Simulation summary

When the band of the twist of CH2 bonded to two C (one mode per cell) at the reacting site after the step O-H* + Si(nPr)(OMe)3 → O-Si(nPr)(OMe)2* + MeOH on amorphous SiO2 with 4.1 OH per nm² (1.5 nm² cell) is calculated with GGA-PBEsol (remark: not checked against measurements; one small patch, and a learned potential made the glass; the product may have lower forms; rough, from few k-points), the sum of the two in-plane components of the infrared intensity per cell is 0.8 km/mol.
When the gas-phase dissociative electron attachment e⁻ + C6H5Br → C6H4Br⁻ (SMILES Brc1[c]cccc1) + H (parent molecule: bromobenzene) is calculated with CCSD(T)//ωB97X-D3(BJ) (remark: not checked against measurements), the thermochemical reaction threshold ΔE(0 K) is 3.04 eV.
We ran HSE06 on r2SCAN geometries on an O atom (bonded to 1 In and 3 Ga; 3.21 Å from the defect) at an O vacancy holding one H (charge +1; as H on metal; the missing O was bonded to 1 In and 2 Ga; nearest metals Ga at 1.8 Å, Ga at 2.2 Å, In at 2.5 Å, Ga at 2.8 Å and In at 3.6 Å) in amorphous In-Ga oxide (In:Ga = 1:1) (remark: such values missed their lab check; a learned potential made the glass) and found that its C_Q(¹⁷O) is -3.01 MHz.
We ran r2SCAN+rVV10 on a Pca2_1 Hf₀.₅Zr₀.₅O₂ (100) slab in vacuum (4 cation layers) (polar axis c, Hf and Zr in alternate planes, bare) (remark: not checked against measurements; it may have no barrier to the lower form; only metastable) and found that its ⟨M–O⟩ bond length of 2-coordinated O at the negative polar (P⁻) termination is 2.02 Å, its mean QTAIM charge of O coordinated by 2 cations at the negative-polarization surface is -1.27 e, its ⟨M–O⟩ bond length of 3-coordinated O at the negative polar (P⁻) termination is 2.09 Å, its mean QTAIM charge of O coordinated by 3 cations at the negative-polarization surface is -1.31 e, its ⟨M–O⟩ bond length of 4-coordinated O at the negative polar (P⁻) termination is 2.23 Å and its mean QTAIM charge of O coordinated by 4 cations at the negative-polarization surface is -1.34 e.